At the rVV10 level, an isolated sheet of ClIZr (space group C2/m) (1L nanosheet) shows an electron affinity of 3.65 eV. At the hybrid DFT (HSE06) level, Al substituting for In in Cr2InSe4 (space group I41/amd) (1 in 4) shows a net spin moment of the cell of 27.25 μB and a largest spin moment on one atom of 3.420 μB. According to optPBE-vdW, a neutral Li vacancy in Na4LiI5 (space group Immm) (50-atom cell) has a theoretical widest gap near the Fermi level of 3.833 eV and a theoretical gap between filled and empty levels of 0.000 eV. At the WC level, the (101) surface of Rh₃ScY₂ (space group P4/mmm) (slab thickness = 9.4 Å) shows a work function of 2.56 eV.